Computed values

TASK run on an O vacancy with added F near the interface of SiO2 on Si0.5Ge0.5(001) strained to Si, 0.3 Å into the Si0.5Ge0.5 from interface 1 (remark: one site in one model; shallow levels aren't counted) finished: most stable defect charge state with the Fermi energy at the valence-band maximum of Si₀.₅Ge₀.₅ = 1 e, stable charge state at the CBM of Si₀.₅Ge₀.₅ = -1 e
r2SCAN meta-GGA run on Ru [Fm-3m], in shear on (111) along [-1-12], other stresses relaxed finished: lowest vibrational frequency of a small supercell strained 7% in shear (rigid translations removed, imaginary shown as negative) = 2.67 THz
DFT (PBEsol) run on Si(100)-(2×1)-H phase with all dimers doubly occupied as H–Si–Si–H, band of the antisymmetric C-H stretch of CH3 bonded to C (the lower in wavenumber of 2 such; 4 modes per cell) at the reacting site after the step Si-H* + Ir(acac)3 → Si-Ir(acac)2* + Hacac, cell covering 1.2 square nanometres (remark: the product may have lower forms) finished: intensity-weighted centroid of the harmonic frequencies = 3022 cm⁻¹
rev-vdW-DF2 run on bare tetragonal SrTiO3(001), SrO-ended, ordered monolayer of the sulfonic acid C18H38O3S (R-SO3H → RSO3* + H*, R = octadecyl, H* on a surface anion), 2.2 molecules/nm², 2 per cell (remark: this kind of calculation missed its lab check) finished: d_SAM (top uncoated-surface atom to top adsorbate atom, excl. H) = 12.1 Å